Calculated properties

Crystal; Space group; System; Functional; Remark; Result
polar Pca2₁ ZrO₂ with anion-site N at 3.12% and charge-compensating O vacancies at 1.56% of the O sites; -; (001) orientation, 0% equibiaxial strain, Zr₃₂O₆₁N₂ simulation cell, homogeneous switching through the tetragonal (T) phase; HSE06 on r2SCAN+rVV10 geometries; not checked against measurements; polarization switching barrier 33.9 meV per formula unit
zero-bias MIM junction of FE Hf₀.₅Zr₀.₅O₂(001) (Pca2_1) with Mo(110) on both sides; -; 8 cation planes thick, ordered alloy, bcc Mo strained to fit the film, abrupt single-domain model, polarization counted from cubic fluorite, with Sr in place of all the outermost cations and 1 O removed for each outermost cation at its top interface; PBEsol on r2SCAN+rVV10 geometries; "not checked against measurements; such voltages were far off in lab checks, mostly with the wrong sign"; built-in potential at zero displacement field (top minus bottom electron barrier) 0.69 V
m-HfO₂; -; Nb_Hf–v_O pair, charge -1, spin 1, on the O site with 4 Hf at a mean 2.20 Å, about C1 symmetry, nucleus: O with 2 Hf at 2.00 to 2.07 Å and 1 Nb at 2.14 Å, 2.14 Å from the atom with the most spin; hybrid DFT (HSE06); -; p-orbital spin population in the atom's PAW sphere 0.015 electrons
orthorhombic CaSi; Cmcm; silicon atoms randomly occupying calcium lattice sites, Ca-site fraction 12%, overall site fraction 6.2/100, no phonons, direction-averaged; LDA + Kubo-Greenwood on PBEsol geometries; "the true value may be far higher, owing to localization; the host has few or slow carriers, so it may be off severalfold; many defects may have changed form on relaxing"; "ρ0 266 μΩ·cm; residual resistivity per unit defect concentration 43 μΩ cm per % of sites"
adsorbed Si₂Cl₆ on Si-terminated Mo₃Si(110) carrying 5.9 pre-adsorbed Br per nm²; -; simulation cell of 1.35 nm² in the surface plane; RPBE//rev-vdW-DF2; the same calculation in rev-vdW-DF2 missed its lab check on clean surfaces; adsorbate binding energy (negative = attractive) 0.37 eV
aqueous conversion of [Cr(C4H3O6)(H2O)3] (octahedral, quartet, ligand bound by 1 alcohol O and 2 carboxyl O, protonated at alcohol O) to [Cr(C4H4O6)(OH)(H2O)3] (octahedral, quartet, ligand bound by 1 alcohol O and 1 carboxyl O, protonated at alcohol O and carboxyl O); -; "balanced by liquid water; ligand, in any protonation state: L-tartrate"; ωB97M-V/SMD//B3LYP-D4 with no outer waters; not checked against measurements; ΔG⦵ at 25 °C 36.9 kJ mol⁻¹
H-terminated Ge(110) (one H per surface Ge atom); -; "etch step (*Ge)(*GeH)GeF2 + HF(g) + HF(g) → (*Ge)GeF3 + *GeH2 + HF(g) (HF breaking the Ge-Ge chain bond, with a second HF as the proton's relay; once the site has reacted with 1 HF), periodic slab with a lateral area of 1.36 nm²"; RPBE//r2SCAN+rVV10; "not checked against measurements; a better way to the gas may need less"; E_des of the gaseous product 0.19 eV
H/Si(110) (H-capped everywhere but the reacting site); -; loss peak (mostly the symmetric C-H stretch of CH3 bonded to Ge) in the infrared difference spectrum (after less before, reacting groups only, field normal to the surface, 20 cm-1 line width) of the step CH3* + H* → CH4(g) (at two bonded surface atoms (Ge-CH3 and Ge-H)), lateral cell size 1.3 nm²; r2SCAN+rVV10; "not checked against measurements; the product may have lower forms"; IR intensity loss per cell (equivalent single line of the same peak height) 3.6 km/mol
SiF₂–NH linkage (Si–N) in the cyclic silicon nitride cluster SiF₂NH(SiH₂NH) cleaved by water in aqueous solution; -; associative reaction in pure water with 3 more waters included explicitly; ωB97M-V/C-PCM//B3LYP-D4; "this method missed its lab check; the change with temperature is unreliable; ωB97M-V's Si-N barriers are far below those from measured etch rates"; "log10 of the reaction rate per bond in 1/s from the Eyring equation for pure water at 80 °C 6.4; log10 of the reaction rate per bond in 1/s from the Eyring equation for pure water at 160 °C 6.0"
gas-phase ligand-exchange reaction HfH₃F + BH₃ → HfH₄ + BH₂F; -; -; collision-limit rate theory on PW6B95-D3(BJ)//ωB97X-D3(BJ); "not checked against measurements; no saddle was found, and the real rate may be far lower; the pair may be trapped as a complex"; "common logarithm of an upper bound on the second-order rate coefficient in cm³ molecule⁻¹ s⁻¹ at 100 °C in the infinite-pressure limit -23.4; common logarithm of an upper bound on the second-order rate coefficient in cm³ molecule⁻¹ s⁻¹ at 200 °C in the infinite-pressure limit -20.4; common logarithm of an upper bound on the second-order rate coefficient in cm³ molecule⁻¹ s⁻¹ at 300 °C in the infinite-pressure limit -18.4; common logarithm of an upper bound on the second-order rate coefficient in cm³ molecule⁻¹ s⁻¹ at 400 °C in the infinite-pressure limit -17.1"
thermal ALD of MoSi2 on Mo/Si-terminated tetragonal MoSi2(110) from MoF6, then SiCl4, then H2; -; doses: 10 Pa for 2 s then 100 Pa for 10 s then 100 Pa for 10 s, with 5 s purges; a mean-field microkinetic model on RPBE//rev-vdW-DF2 (worse than guessing on published processes); "this model missed its lab check; saturation is unsure, as dense layers rebuild the surface; no growth of MoSi2; that may be false, as this functional puts deposition too far uphill"; "net Mo growth per cycle at 100 °C 0.00 atoms/nm²; net Si growth per cycle at 100 °C 0.00 atoms/nm²; net Mo growth per cycle at 200 °C 0.00 atoms/nm²; net Si growth per cycle at 200 °C 0.00 atoms/nm²; net Mo growth per cycle at 300 °C -0.016 atoms/nm²; net Si growth per cycle at 300 °C -0.033 atoms/nm²"
Cu2O; Pn-3m; Cl on O's site next to N on O's site, charge 0; DFT (r2SCAN); such values missed their lab check, which had only other elements; "ΔEB(Cu 2p) w.r.t. perfect bulk (initial-state approx., 1 atom, 5.2 Å from defect center) 0.17 eV; ΔEB(Cu 2p) w.r.t. perfect bulk (initial-state approx., 1 atom, 5.7 Å from defect center) 0.19 eV"
cubic AlOs; Pm-3m; Cu dissolved, chemical-potential range limited by precipitation of the pure elements or by vacancies forming spontaneously, without other compounds as competing phases; optB86b-vdW on r2SCAN geometries; "the same calculation in r2SCAN missed its lab check; this route is in doubt"; "equilibrium activation energy Q for diffusion via Os vacancies in the Os-rich limit, measured from its lowest-energy site 4.08 eV; equilibrium activation energy for diffusion by the Al vacancy mechanism, relative to its most stable site (Os-rich limit) 6.33 eV; equilibrium activation energy for diffusion by the Os vacancy mechanism, relative to its most stable site (Al-rich limit) 3.34 eV; equilibrium activation energy Q for diffusion via Al vacancies in the Al-rich limit, measured from its lowest-energy site 8.54 eV"
AlH3(N(CH3)3) adsorbed on Al-terminated Al3Ta(110) precovered with 7.2 Br per nm²; -; 1.4 nm² cell; rev-vdW-DF2; "the surface itself rearranges; the layer has a lower arrangement that the search missed; may include a further rebuilding of the surface"; "net charge of the adsorbed species by Bader analysis 0.02 e; adsorption-induced work function change -1.02 eV; largest harmonic frequency of the adsorbed species 3060 1/cm"
AlCl₃ adsorbed on Al-terminated θ-CuAl₂(001) precovered with 2.2 dimethylaminopropoxide groups per square nanometre; -; 1.83 nm² cell, dmap: 1-dimethylamino-2-propoxide; rev-vdW-DF2; "this method missed its lab check on clean surfaces; the surface itself rearranges; the layer rearranges into a higher form than its reference, and a lower one may exist; the clean surface's cell may differ in width"; change in adsorbate binding energy from the clean surface (positive = weakened, negative = strengthened) -0.17 eV
cubic NTi; Fm-3m; Cr_Ti at the (111) CTB with a cation twin plane; RPBE on r2SCAN geometries; not checked against measurements; E_seg at the site nearest the fault plane, negative for binding 0.383 eV
GaN; -; Ca_Ga–S_N pair, net spin moment: 1 μB for charge +1, 0 μB for charge 0; DD-r2SCAN; "the carrier changes its orbital on the way; from an extrapolated curve; such barriers missed their lab check, and real ones can be far lower"; classical hole capture barrier at charge 0 from the configuration coordinate diagram 0.00 eV
cubic In₂O₃; -; point defect N_O, charge +3, C1 symmetry, atom: the defect's N, with 1 O and 1 In as neighbours; DFT (r2SCAN); -; "highest local vibrational mode (LVM) frequency with only this atom allowed to move 993 1/cm; second-highest vibrational wavenumber from the single-atom partial Hessian (all other atoms frozen) 337 1/cm; ν̃_E (softest axis, all other atoms fixed) 221 1/cm"
decomposition of surface-bound CH₃CH(CH₃)OH to surface-bound CH₃CH(CH₂)OH and H on Ru(0001) with 5.9 coadsorbed CH₃ per nm²; -; simulation cell of 1.02 nm² in the surface plane; RPBE//rev-vdW-DF2; any barrier to entering the layer is left out; saddle-point energy with respect to the gaseous reactant 1.53 eV
dissociation of adsorbed NiI into adsorbed Ni and I on Al-terminated NiAl(100); -; -; r2SCAN+rVV10//rev-vdW-DF2; this method puts whole depositions too far uphill; reaction energy E_rxn, non-interacting separate adsorbates 0.20 eV
baddeleyite (O₂Zr); -; Nb_Zr–Si_Zr pair, charge +1, C1 symmetry, local vibrational mode: the highest of 2, mainly a stretch of O-Si; DFT (r2SCAN); -; "modal KE fraction (O neighbour, 1.64 Å from defect Si) 0.71; kinetic energy distribution (KED) fraction for the Si atom in the defect 0.20; modal KE fraction (O neighbour, 1.71 Å from defect Si) 0.04"
adsorbed SiH₂Cl₂ on a bare monoclinic WO₃ (001) surface; -; not dissociated, surface concentration 0.92E14 cm-2; RPBE-D3//r2SCAN+rVV10; "not checked against measurements; at best metastable, as a reacted form is lower in r2SCAN+rVV10"; electronic adsorption energy ΔE_ads, exothermic negative -0.49 eV
non-crystalline Ga-Zn oxide of metal composition Ga:Zn = 2:1; -; "O atom (bonded to 1 Ga and 2 Zn; 2.73 Å from the defect) at an O vacancy holding one H (charge -1; as H on metal; the missing O was bonded to 2 Ga and 1 Zn; nearest metals Ga at 1.8 Å, Ga at 1.9 Å, Ga at 3.1 Å, Ga at 3.1 Å and Zn at 3.3 Å)"; LAK on r2SCAN geometries; "such values missed their lab check; a learned potential made the glass; metals trap two of the electrons; the sign means little, as η is near 1"; oxygen-17 quadrupolar coupling C_Q -4.43 MHz
amorphous In-Ga-Zn oxide (In:Ga:Zn = 1:2:1); -; O atom (neighbours Ga at 1.80 Å (which has 4 O), Ga at 1.89 Å (5 O), Ga at 1.97 Å (5 O)), defect-free, quenched sample 8, 1 eV broadening, energy scale calibrated to ZnO's measured peak; r2SCAN with a full core hole; "such values missed their lab check; a learned potential made the glass"; "rising-edge energy at 0.25 Mb in the O K-edge absorption spectrum 532.62 eV; spectral centroid Ec of the oxygen K-edge absorption in the range 528 to 548 eV 539.14 eV; photon energy of the 1st of 3 absorption maxima at the oxygen K edge 534.9 eV; E_peak (O K-edge XAS, 2nd of 3 peaks) 541.1 eV; oxygen K-edge NEXAFS peak position (3rd peak out of 3) 544.3 eV"
NiCl₂(ad) → NiCl(ad) + Cl(ad) on Ni/Si-terminated NiSi(111) precovered with 7.8 × 10¹⁴ Ni atoms/cm²; -; simulation cell of 1.16 nm² in the surface plane; optB88-vdW//rev-vdW-DF2; "this method puts whole depositions too far uphill; it may split as it lands"; reaction energy E_rxn, non-interacting separate adsorbates -0.20 eV
non-crystalline Ga-Zn oxide of metal composition Ga:Zn = 5:1; -; O atom (bonded to 2 Ga at 1.75 to 1.78 Å), defect-free, melt-quenched sample 5; r2SCAN with semicore states; "such values missed their lab check; a learned potential made the glass"; oxygen-17 quadrupolar coupling C_Q 5.13 MHz
SiCl₂CH₃* → CH₃* + SiCl₂* on HfSi(210) (Si-term., b < c < a); -; -; optB88-vdW//rev-vdW-DF2; the same calculation in rev-vdW-DF2 missed its lab check; ETS − EIS, with the adsorbed reactant as initial state 1.35 eV
Al(C₂H₅)₃* → Al(C₂H₅)₂* + C₂H₅* over CoAl(110) terminated by Al and Co, Cl precoverage 4.4 nm⁻²; -; simulation cell of 0.91 nm² in the surface plane; optB88-vdW//rev-vdW-DF2; "the same calculation in rev-vdW-DF2 missed its lab check on clean surfaces' barriers; the saddle has no imaginary mode on a rigid slab; the layer rearranges into a higher form than its reference, and a lower one may exist"; saddle-point energy with respect to the gaseous reactant -0.84 eV
C; Fd-3m; Ge on C's site next to O on C's site, charge -1, spin 1/2, about C1 symmetry, nucleus: C with 4 C at 1.48 to 1.56 Å, 1.48 Å from the atom with the most spin; hybrid DFT (HSE06); -; "carbon-13 contact hyperfine coupling -25.9 MHz; anisotropic ¹³C HFC A_aniso (A∥ = A_iso + 2A_aniso) 1.57 MHz; Voronoi spin population of the atom 0.002 electrons; integrated s spin density inside the atomic PAW sphere -0.004 electrons; p-orbital spin population in the atom's PAW sphere -0.016 electrons"
CH₃ on (CH₃)₃CN-precovered Mo(321) (3.0 (CH₃)₃CN/nm²); -; simulation cell of 1.67 nm² in the surface plane; RPBE//rev-vdW-DF2; "the same calculation in rev-vdW-DF2 missed its lab check on clean surfaces; the layer has a lower arrangement that the search missed; the search may have missed a lower arrangement of the layer; the clean surface was searched harder than the layer; the clean surface's cell may differ in width"; change in adsorbate binding energy from the clean surface (positive = weakened, negative = strengthened) 0.46 eV
the gas-phase dissociative electron attachment e⁻ + Cu(O2CH)2 → Cu(O2CH)⁻ (rearranged) + O2CH; -; -; CCSD(T)//ωB97X-D3(BJ); not checked against measurements; thermochemical threshold Eth(0 K) 2.56 eV
AsGa; -; v_As–Hᵢ pair, net spin moment: 1 μB for charge -1, 0 μB for charge -2; hybrid DFT (HSE06); "one charge is never the lowest (negative U); the same atoms are lower as another defect; one vibration describes it poorly; such barriers missed their lab check, and real ones can be far lower"; "classical electron capture barrier at charge -1 from the configuration coordinate diagram 0.13 eV; Marcus-theory energy barrier to electron capture, initial charge -1 0.03 eV; Marcus barrier height for hole trapping at the defect with charge -2 0.11 eV"